DFT results

Compound; Case; Theory; Remark; ⁷¹Ga C_Q [MHz]
indium gallium oxide (amorphous, 1 In per 2 Ga); "Ga atom (bonded to 5 O; 3.80 Å from the defect) at an O vacancy (charge +2; the missing O was bonded to 3 Ga; nearest metals Ga at 1.9 Å, Ga at 2.2 Å, Ga at 2.6 Å, In at 2.8 Å and Ga at 3.1 Å)"; HSE06 on r²SCAN geometries; "such values missed their lab check; a learned potential made the glass; includes a lasting rearrangement of the glass"; -9.2
indium gallium oxide (amorphous, 1 In per 5 Ga); "Ga atom (bonded to 5 O; 3.85 Å from the defect) at interstitial H (charge -1; as H on metal; nearest metals Ga at 1.6 Å, In at 2.0 Å, In at 3.3 Å, Ga at 3.4 Å and Ga at 3.5 Å)"; LAK on r²SCAN geometries; "such values missed their lab check; a learned potential made the glass; usually not the lowest form at this charge"; 17.4